We ran r2SCAN+rVV10 with HSE06 band edges on a P$\bar{3}$m1 Ta$_{2}$C(0001) contact on P$\bar{3}$m1 BaMg$_{2}$Sb$_{2}$(0001) (remark: this method failed a lab check: a barrier's change between two metals on one substrate) and found that its φ$_{Bn}$ is 0.132 eV and its φ$_{Bp}$ is 1.03 eV.
We ran HSE06 with spin–orbit coupling on the Al$_{0.8125}$Ga$_{0.1875}$N/Al$_{0.5}$Ga$_{0.5}$N heterojunction (substrate: AlN(0001)) (remark: this method failed a lab check: barrier for holes) and found that its valence band offset (Al$_{0.8125}$Ga$_{0.1875}$N relative to Al$_{0.5}$Ga$_{0.5}$N) is -0.363 eV.
We ran r2SCAN+rVV10 on R$\bar{3}$c Ni$_{3}$C(01$\bar{1}$2) on P$\bar{3}$m1 Ag$_{2}$BaS$_{2}$(0001) and found that its d$_{min}$ (film–substrate) is 2.27 Å and its potential step due to the interface dipole is 0.934 eV.
When the InP/Hg$_{0.0625}$Cd$_{0.9375}$S heterojunction (substrate: InP(110)) is calculated with HSE06 with spin–orbit coupling, the valence band offset (InP relative to Hg$_{0.0625}$Cd$_{0.9375}$S) is 0.832 eV, the calculated band gap E$_{g}$ of InP is 1.38 eV and the calculated band gap E$_{g}$ of Hg$_{0.0625}$Cd$_{0.9375}$S is 1.96 eV.
We ran r2SCAN+rVV10 on P$\bar{3}$m1 SnSe$_{2}$(0001) on Pnma TaVO$_{5}$(100) and found that its ideal work of separation is 0.130 J m⁻², its d$_{min}$ (film–substrate) is 2.98 Å and its potential step due to the interface dipole is -0.0456 eV.
When P6$_{3}$/mmc Ti$_{2}$InN(0001) on F$\bar{4}$3m GaP(110) is calculated with r2SCAN+rVV10 (remark: this method failed a lab check: work of separation), the ideal work of separation is 3.28 J m⁻².
We ran r2SCAN+rVV10 on I4/mmm Rb$_{2}$HgO$_{2}$(110) on Fd$\bar{3}$m Si(111), coincidence cell 3 and found that its d$_{min}$ (film–substrate) is 1.60 Å.
We ran r2SCAN+rVV10 with HSE06 band edges on I-42d AgInS2(110) on I-42d CuGaSe2(110) and found that its valence band offset (AgInS$_{2}$ relative to CuGaSe$_{2}$) is -0.616 eV and its conduction band offset (AgInS$_{2}$ relative to CuGaSe$_{2}$) is -0.526 eV.
We ran r2SCAN+rVV10 on F$\bar{4}$3m GaSb(110) on I4$_{1}$/amd ZrSiO$_{4}$(100) and found that its ideal work of separation is 0.687 J m⁻², its d$_{min}$ (film–substrate) is 2.04 Å and its potential step due to the interface dipole is 0.183 eV.
We ran r2SCAN+rVV10 with HSE06 band edges on a Fd$\bar{3}$m Lu$_{2}$Ti$_{2}$O$_{7}$(110)/Fm$\bar{3}$m ThO$_{2}$(110) stack and found that its valence band offset (Lu$_{2}$Ti$_{2}$O$_{7}$ relative to ThO$_{2}$) is -0.127 eV and its conduction band offset (Lu$_{2}$Ti$_{2}$O$_{7}$ relative to ThO$_{2}$) is -1.89 eV.
We ran r2SCAN+rVV10 on Fd$\bar{3}$m Mg$_{2}$GeO$_{4}$(110) on R$\bar{3}$m NaLuS$_{2}$(10$\bar{1}$4) and found that its ideal work of separation is 1.29 J m⁻², its d$_{min}$ (film–substrate) is 1.97 Å and its potential step due to the interface dipole is -0.617 eV.
We ran r2SCAN with HSE06 band edges on HfSiO$_{4}$ with a Lu$_{3}$Pt overlayer (remark: a learned potential made the glass; doubtful) and found that its φ$_{Bp}$ is 4.94 eV.
We ran r²SCAN on the (02$\bar{2}$1) Y$_{2}$MgNi$_{16}$ surface (space group R3m) and found that its γ$_{surf}$ is 2.07 J m⁻².
When Mg0.25Zn0.75O/ZnO on Cd0.25Zn0.75O(0001) is calculated with HSE06 with spin–orbit coupling, the conduction band offset (ZnO relative to Mg$_{0.25}$Zn$_{0.75}$O) is -0.375 eV, the calculated band gap E$_{g}$ of Mg$_{0.25}$Zn$_{0.75}$O is 3.04 eV and the calculated band gap E$_{g}$ of ZnO is 2.47 eV.
We ran r²SCAN on the (010) BaZnOS surface (space group Cmcm) and found that its γ$_{surf}$ is 0.51 J m⁻².
When an I4/mmm WSi$_{2}$(001) contact on R3m MoS$_{2}$(0001), coincidence cell 2 is calculated with r2SCAN+rVV10 with HSE06 band edges (remark: this method failed a lab check: a barrier's change between two metals on one substrate), the φ$_{Bn}$ is 0.592 eV and the φ$_{Bp}$ is 0.818 eV.
When P-62m TaN(10-10) on R-3m Ba3V2O8(0001) is calculated with r2SCAN+rVV10 (remark: this method failed a lab check: work of separation), the ideal work of separation is 2.42 J m⁻².
We ran r2SCAN+rVV10 on P6$_{3}$/mmc MgMoN$_{2}$(10$\bar{1}$0) on Pnma CaSnO$_{3}$(010) and found that its ideal work of separation is 1.87 J m⁻², its d$_{min}$ (film–substrate) is 2.03 Å and its potential step due to the interface dipole is 0.290 eV.
We ran r2SCAN+rVV10 on Ia$\bar{3}$ Y$_{2}$O$_{3}$(110) on Fm$\bar{3}$m HfO$_{2}$(110) and found that its ideal work of separation is 3.32 J m⁻², its d$_{min}$ (film–substrate) is 2.08 Å and its potential step due to the interface dipole is -1.29 eV.
When P4/nmm BaZrN$_{2}$(001) on Pnma CsPbBr$_{3}$(010) is calculated with r2SCAN+rVV10, the ideal work of separation is 0.807 J m⁻², the d$_{min}$ (film–substrate) is 2.31 Å and the potential step due to the interface dipole is -2.85 eV.
We ran r2SCAN+rVV10 on Cmcm ScSi(010) on R-3m CuAlO2(01-12) and found that its d$_{min}$ (film–substrate) is 2.06 Å and its potential step due to the interface dipole is -0.842 eV.
We ran r2SCAN+rVV10 on hexagonal BaNiO3(10-10) on monoclinic Ga2O3(100) and found that its ideal work of separation is 0.859 J m⁻², its d$_{min}$ (film–substrate) is 2.17 Å and its potential step due to the interface dipole is -2.18 eV.
When P2$_{1}$/c Pd$_{7}$Se$_{2}$(100) on Fdd2 PtF$_{4}$(010) is calculated with r2SCAN+rVV10, the d$_{min}$ (film–substrate) is 2.14 Å and the potential step due to the interface dipole is -4.50 eV.
When a P6$_{3}$/mmc BaAgSb(0001)/R$\bar{3}$m Bi$_{2}$Te$_{2}$Se(0001) stack is calculated with r2SCAN+rVV10 with HSE06 band edges, the valence band offset (BaAgSb relative to Bi$_{2}$Te$_{2}$Se) is 1.78 eV and the conduction band offset (BaAgSb relative to Bi$_{2}$Te$_{2}$Se) is 1.84 eV.